Within r2SCAN+rVV10, triclinic C14H18N4O3 in P-1 is found to have a shortest H–N bond length of 1.01 angstrom, a shortest C–H bond length of 1.08 angstrom, a shortest C–N bond length of 1.34 angstrom, a shortest C–O bond length of 1.36 angstrom and a shortest C–C bond length of 1.38 angstrom. Ti3TeSe6 in P-3m1 was studied in r2SCAN+rVV10, where its shortest Ti–Se bond length equals 2.54 angstrom and its shortest Te–Te bond length equals 3.49 angstrom. Within r2SCAN, rhombohedral Na3Pu3TaS8 in R-3m is found to have a shortest Ta–S bond length of 2.50 angstrom, a shortest Pu–S bond length of 2.79 angstrom and a shortest Na–S bond length of 2.88 angstrom. monoclinic CsCuCo2Cl6 in C2/c was studied in r2SCAN+U+rVV10, where its shortest Co–Cl bond length equals 2.27 angstrom, its shortest Cu–Cl bond length equals 2.31 angstrom and its shortest Cs–Cl bond length equals 3.47 angstrom. Within r2SCAN+rVV10, monoclinic C7H9BO3 in P21/c is found to have a shortest H–O bond length of 0.97 angstrom, a shortest C–H bond length of 1.08 angstrom, a shortest C–O bond length of 1.36 angstrom, a shortest B–O bond length of 1.37 angstrom and a shortest C–C bond length of 1.38 angstrom. orthorhombic Sc5Co6Al in Cmmm was studied in r2SCAN, where its shortest Sc–Co bond length equals 2.61 angstrom and its shortest Co–Al bond length equals 2.62 angstrom. rhombohedral Sc3Pd4Zn in R-3m was studied in r2SCAN, where its shortest Sc–Pd bond length equals 2.71 angstrom and its shortest Pd–Zn bond length equals 2.79 angstrom. Within r2SCAN, rhombohedral PbPd(BO3)2 in R-3 is found to have a shortest B–O bond length of 1.38 angstrom, a shortest Pd–O bond length of 2.00 angstrom and a shortest Pb–O bond length of 2.53 angstrom. Within r2SCAN, tetragonal FePd5As in P4/mmm is found to have a shortest Pd–As bond length of 2.50 angstrom, a shortest Fe–Pd bond length of 2.75 angstrom and a shortest Pd–Pd bond length of 2.75 angstrom. monoclinic V5Pt in C2/m was studied in r2SCAN, where its shortest V–V bond length equals 2.52 angstrom and its shortest V–Pt bond length equals 2.63 angstrom. Within r2SCAN+U, orthorhombic Sr3CaMn2Ti2O12 in Cmm2 is found to have a shortest Mn–O bond length of 1.88 angstrom, a shortest Ti–O bond length of 1.91 angstrom, a shortest Ca–O bond length of 2.59 angstrom and a shortest Sr–O bond length of 2.68 angstrom. Within r2SCAN+rVV10, La2NiCuBi4 in P-4m2 is found to have a shortest Cu–Bi bond length of 2.68 angstrom, a shortest Ni–Bi bond length of 2.68 angstrom, a shortest Bi–Bi bond length of 3.23 angstrom and a shortest La–Ni bond length of 3.26 angstrom.